{"compound": "unsupported (100) nanosheet comprising 8 cationic layers of t-HfO2 (P42/nmc)", "system": "planes indexed using lattice constants 3.6, 3.6, 5.2 Å, after adsorption of 4 H2O on each face of the 37 Å² cell", "method": "r2SCAN+rVV10", "remark": "not checked against measurements; it may have no barrier to the lower form; only metastable", "surface stress component parallel to the 5.16 Å lattice vector (positive = tensile) [N/m]": 0.73, "surface stress perpendicular to the 5.16 Å cell edge (tensile positive) [N/m]": 3.40, "shear surface stress abs(f_12) (axis 1 along the 5.16 Å lattice vector) [N/m]": 0.42}